{"compound": "reaction Ru(C6H6)(tmm)* → Ru(CH2C(CH)CH2)(C6H6)* + H* on Ru(0001) precovered with 3.1 tmm per nm²", "system": "1.59 nm² cell, tmm: trimethylenemethane", "method": "harmonic transition-state theory on RPBE//rev-vdW-DF2", "remark": "may be too fast, as any rise to the separated fragments isn't counted", "common logarithm of the reaction probability per surface collision from the gas phase at 300 °C, layer blocking not included": -34.9}